First-principles data

Calculations on trigonal Rb2LiRhCl6 [P-3m1, trigonal] with PET-MAD-S 1.6 (machine-learned potential) yield an E_form of -1.74 eV per atom. Calculations on monoclinic In2PSb [Cm, monoclinic] with MS2 (remark: doubtful: it includes the strain energy of another functional's geometry) yield an E_form of 0.07 eV per atom.